Computed values

Calculations on an O atom (bonded to 2 In and 1 Ga; 3.05 Å from the defect) at interstitial H (charge -1; as a hydroxyl; nearest metals Ga at 2.6 Å, Ga at 2.7 Å, Zn at 2.8 Å, In at 2.9 Å and In at 3.0 Å) in InGaZnO4 (amorphous, low density, 5.53 g/cm³) with LAK on r2SCAN geometries (remark: such values missed their lab check; a learned potential made the glass; metals trap two of the electrons, and in HSE06 such forms are almost never as stable as charge +1; includes a lasting rearrangement of the glass) yield a nuclear quadrupole coupling constant C_Q of ¹⁷O of 4.59 MHz.